3C-gallium phosphide, pair made of interstitial H and a vacancy on the Ga sublattice (H_i–V_Ga), charge 0, spin 1, about C3v symmetry, nucleus: P with 3 Ga at 2.34 to 2.36 Å, with the most spin, mean of 3 alike by DD-PBE0 on HSE06 geometries → site spin magnetisation (Voronoi-cell integration) 0.399 electrons
monoclinic HfO2 in P21/c, In on Hf's site next to Nb on Hf's site, charge -1, spin 1/2, about C1 symmetry, nucleus: Hf with 7 O at 2.03 to 2.25 Å, 3.42 Å from the atom with the most spin by DD-PBE0 on HSE06 geometries → site spin magnetisation (Voronoi-cell integration) 0.007 electrons